First-principles data

antipolar orthorhombic zirconium oxide | r²SCAN with HSE06 band edges | p-type limit of EF − EV: 1.16 eV
Ca3Al2Si3O12 in Ia-3d | r²SCAN with HSE06 band edges (remark: only lower bounds) | p-type limit of EF − EV: 0.92 eV | n-type pinning energy below the conduction band minimum: 1.39 eV
BeCu2SiSe4 in I-42m | r²SCAN with HSE06 band edges | p-type limit of EF − EV: -0.09 eV | n-type pinning energy below the conduction band minimum: 1.33 eV
Sn2PtRuTa2 in I-42d | r²SCAN with HSE06 band edges | p-type limit of EF − EV: 0.50 eV | n-type pinning energy below the conduction band minimum: 0.30 eV
ZnCd2Se3 in Imm2 | r²SCAN+rVV10 with HSE06 band edges | p-type limit of EF − EV: -0.30 eV | n-type pinning energy below the conduction band minimum: -0.64 eV
Zn2MgTe3 in Cc | r²SCAN+rVV10 with HSE06 band edges | p-type limit of EF − EV: -0.20 eV | n-type pinning energy below the conduction band minimum: 0.48 eV
chalcopyrite CuBSe2 | r²SCAN with HSE06 band edges | p-type limit of EF − EV: -1.05 eV | n-type pinning energy below the conduction band minimum: 1.87 eV
iridium sesquisulfide in Pbcn | r²SCAN with HSE06 band edges | p-type limit of EF − EV: -1.21 eV | n-type pinning energy below the conduction band minimum: 0.16 eV
beta-magnesium sulphate | r²SCAN with HSE06 band edges (remark: only lower bounds) | p-type limit of EF − EV: 1.25 eV
aluminium tantalate in C2/m | r²SCAN with HSE06 band edges (remark: only lower bounds) | p-type limit of EF − EV: 1.87 eV | n-type pinning energy below the conduction band minimum: 0.19 eV
ScTbRb2Te4 in P2/m | r²SCAN+rVV10 with HSE06 band edges | p-type limit of EF − EV: -0.65 eV | n-type pinning energy below the conduction band minimum: -0.81 eV
skutterudite Co2Ge3S3 in R-3 | r²SCAN with HSE06 band edges | p-type limit of EF − EV: -0.96 eV | n-type pinning energy below the conduction band minimum: 0.15 eV
Cd2TeSe in I-42d | r²SCAN+rVV10 with HSE06 band edges | p-type limit of EF − EV: -0.16 eV | n-type pinning energy below the conduction band minimum: -0.62 eV
gallium(II) sulfide in R-3m | r²SCAN+rVV10 with HSE06 band edges | p-type limit of EF − EV: -0.56 eV | n-type pinning energy below the conduction band minimum: 0.00 eV
Cu2ZnGeSe2S2 in Pmn21 | r²SCAN with HSE06 band edges | p-type limit of EF − EV: 0.12 eV | n-type pinning energy below the conduction band minimum: 0.72 eV
orthorhombic-I hafnium dioxide | r²SCAN with HSE06 band edges | p-type limit of EF − EV: 1.10 eV | n-type pinning energy below the conduction band minimum: 0.12 eV